added zinc atom in amorphous SiO<sub>2</sub> of low density, charge state +2, averaged over the lowest-energy site in each cell | r2SCAN (remark: this method missed its lab check; the glass is a bond-switching model) | distance from Zn to its nearest atom: 1.98 Å
hexagonal zirconium (P6<sub>3</sub>/mmc), Zn on Zr's site at the I2 stacking fault on (0001) | r2SCAN | distance from Zn to its nearest atom (on the site nearest the fault plane): 3.123 Å | distance from Zn to its nearest atom (far from the fault): 3.109 Å | relaxation volume (far from the fault): -10.4 Å³
cubic molybdenum (Im-3m), Zn on Mo's site at the ⟨100⟩ edge dislocation, ⟨100⟩(011) slip system, dislocation line along ⟨011⟩, one defect every 8.9 Å along the dislocation | PBEsol | distance from Zn to its nearest atom (in the bulk): 2.74 Å | Löwdin charge of Zn (in the bulk): 1.06 e
interstitially incorporated Zn in amorphous Si<sub>3</sub>N<sub>4</sub>, charge state +2, averaged over the lowest-energy site in each cell | r2SCAN (remark: this method missed its lab check; a learned potential made the glass; the guest binds to a flaw of the glass in some cells) | distance from Zn to its nearest atom: 1.93 Å
interstitially incorporated Zn in amorphous InGaZnO<sub>4</sub>, charge state +2, averaged over the lowest-energy site in each cell | r2SCAN (remark: this method missed its lab check; a learned potential made the glass) | distance from Zn to its nearest atom: 1.94 Å
interstitially incorporated Zn in amorphous Al<sub>2</sub>SiO<sub>5</sub>, charge state +2, averaged over the lowest-energy site in each cell | r2SCAN (remark: this method missed its lab check; a learned potential made the glass) | distance from Zn to its nearest atom: 1.93 Å
cubic gallium(III) arsenide (F-43m), Zn on Ga's site at the Ga core of the 30° Shockley partial, Burgers vector 1/6⟨112⟩, line along ⟨110⟩, glide plane (111), core structure: glide set, with its core atoms paired along the line, one defect per 16.0 Å of line | r2SCAN | distance from Zn to its nearest atom (at the core, charge +1): 2.36 Å | Löwdin charge of Zn (at the core, charge +1): 1.20 e | distance of its best site from the core's centre (charge +1): 0.7 Å | excess Voronoi volume of its best site in the clean core (charge +1): -1.0 %
interstitially incorporated Zn in amorphous Al<sub>2</sub>O<sub>3</sub>, charge state +1, averaged over the lowest-energy site in each cell | r2SCAN (remark: this method missed its lab check; a learned potential made the glass) | distance from Zn to its nearest atom: 2.01 Å